First-principles data

rev-vdW-DF2 gives HCOOH* → COOH* + H* on Ir(111) precovered with 7.8 CO/nm² (1.03 nm² cell) (remark: the layer rearranges into a higher form than its reference, and a lower one may exist; the saddle is mainly another motion than the bond's breaking) a C–H distance in the transition state, breaking bond of 1.17 Å, a rigid-slab imaginary frequency at the first-order saddle point, given as a positive number of 101 cm-1, a q_ads(TS), net Bader charge of -0.31 e and a zero-point energy correction to the forward activation energy of -0.08 eV. rev-vdW-DF2 predicts that the reaction Rh(acac)(cod)* → Rh(CH3C(O)CHC(CH2)O)(cod)* + H* on Rh(211) precovered with 7.9 NH per nm² (1.78 nm² cell, acac: acetylacetonate, cod: 1,5-cyclooctadiene) has a C–H distance in the transition state, breaking bond of 1.52 Å, a rigid-slab imaginary frequency at the first-order saddle point, given as a positive number of 871 cm-1, a q_ads(TS), net Bader charge of -0.18 e and a zero-point energy correction to the forward activation energy of -0.12 eV. rev-vdW-DF2 gives *CH3N(CH2)CH2CH2N → *CH2N(CH2)CH2CH2N + *H on Ni2Al3(10-11) (Al-terminated) a C–H distance in the transition state, breaking bond of 1.56 Å, a rigid-slab imaginary frequency at the first-order saddle point, given as a positive number of 1383 cm-1, a q_ads(TS), net Bader charge of -3.41 e and a zero-point energy correction to the forward activation energy of -0.22 eV. rev-vdW-DF2 predicts that the reaction CH3CHCHC* → CH2CHCHC* + H* on Al/Ru-terminated RuAl(110) has a C–H distance in the transition state, breaking bond of 1.41 Å, a rigid-slab imaginary frequency at the first-order saddle point, given as a positive number of 640 cm-1, a q_ads(TS), net Bader charge of -1.06 e and a zero-point energy correction to the forward activation energy of -0.15 eV. rev-vdW-DF2 gives the reaction CH3CH2OH* → CH3CHOH* + H* on Ru(0001) precovered with 1.9 chd per nm² (1.59 nm² cell, chd: 1,3-cyclohexadiene) a C–H distance in the transition state, breaking bond of 1.49 Å, a rigid-slab imaginary frequency at the first-order saddle point, given as a positive number of 938 cm-1, a q_ads(TS), net Bader charge of -0.17 e and a zero-point energy correction to the forward activation energy of -0.16 eV. rev-vdW-DF2 predicts that the reaction Ti(N(CH3)2)4* → Ti(CH3NCH2)(N(CH3)2)3* + H* on Si-terminated C54-TiSi2(111) precovered with 3.9 N(CH3)2 per nm² (1.82 nm² cell) (remark: the search may have missed a lower arrangement of the layer) has a C–H distance in the transition state, breaking bond of 2.24 Å, a rigid-slab imaginary frequency at the first-order saddle point, given as a positive number of 47 cm-1, a q_ads(TS), net Bader charge of -0.33 e and a zero-point energy correction to the forward activation energy of -0.15 eV. rev-vdW-DF2 predicts that the reaction CH3CH(CH3)OH* → CH3C(CH3)OH* + H* on Mo(110) precovered with 2.3 (Cp) per nm² (1.75 nm² cell) has a C–H distance in the transition state, breaking bond of 1.58 Å, a rigid-slab imaginary frequency at the first-order saddle point, given as a positive number of 901 cm-1, a q_ads(TS), net Bader charge of -0.44 e and a zero-point energy correction to the forward activation energy of -0.19 eV. rev-vdW-DF2 predicts that the reaction Ni(CH2CHCH2)(Cp)* → Ni(CH2CHCH)(Cp)* + H* on Si-terminated NiSi2(111) precovered with 5.2 CH2CHCH2 per nm² (1.15 nm² cell) (remark: the layer has a lower arrangement that the search missed; the surface itself rearranges; counts from the reactant's rearranged layer; the top may be too high, as its layer is in a higher form than the reactant's; the search may have missed a lower arrangement of the layer) has a C–H distance in the transition state, breaking bond of 1.67 Å, a rigid-slab imaginary frequency at the first-order saddle point, given as a positive number of 837 cm-1, a q_ads(TS), net Bader charge of -0.75 e and a zero-point energy correction to the forward activation energy of -0.20 eV.